| Compound | Symmetry | Theory | Mn 3d electron count per atom (filled states) | EF-referenced center of mass of the occupied Mn 3d partial DOS [eV] | Fe 3d electron count per atom (filled states) | EF-referenced center of mass of the occupied Fe 3d partial DOS [eV] | O 2p electron count per atom (filled states) | EF-referenced center of mass of the occupied O 2p partial DOS [eV] |
|---|---|---|---|---|---|---|---|---|
| FeMnO6Sr2 | Fm-3m | r²SCAN+U | 4.8 | -3.78 | 5.6 | -5.72 | 5.1 | -2.35 |